We ran HSE06 on trigonal S2 Se2 Ti1 Zr1 [P3m1, no. 156] (biaxially strained by -3% in the (0001) plane) (remark: doubtful: the step to a band edge, which was taken from another method's bands, may not hold here) and found that its theoretical energy band gap is 0.00 eV. We ran r2SCAN on YScInN3 [Imm2] and found that its theoretical energy band gap is 1.62 eV. We ran WC on cubic Co1 Cu1 Nb6 [Pm-3, no. 200] (remark: doubtful: the average over energy may be far from the value at the Fermi level itself, and can even change the other way) and found that its electronic DOS in a window of about ±0.2 eV centered on the Fermi energy is 0.946 states/eV per atom. When orthorhombic Hf1 O6 Sr2 Zr1 [Amm2, no. 38] is calculated with MACE-MPA-0 (machine-learned potential), the lowest optical phonon frequency at Γ (imaginary shown as negative) is 18.60 cm-1. When KO3Br [R3m] (-1% biaxial strain in the (0001) plane) is calculated with HSE06@PBE, the theoretical minimum vertical band gap is 5.235 eV. When hexagonal Pd3 Si2 [P-6m2, no. 187] is calculated with LAK (remark: doubtful: it relaxed to a cell whose proportions differ from the given one's by over 8%), the electronic DOS in a window of about ±0.2 eV centered on the Fermi energy is 0.357 states/eV per atom. When cubic Al1 Cr1 Fe2 [Fm-3m, no. 225] is calculated with SevenNet-l3i5 (machine-learned potential), the longitudinal sound velocity vl (polycrystalline) is 6.310 km/s, the polycrystalline transverse sound velocity is 2.917 km/s and the Debye temperature from elastic constants is 434.8 K. When zincblende AlN (biaxially strained by +0.8% in the (001) plane) is calculated with r2SCAN, the strain energy is 1.215 meV atom⁻¹ and the avg. in-plane stress (+ = tension) is 2.310 GPa.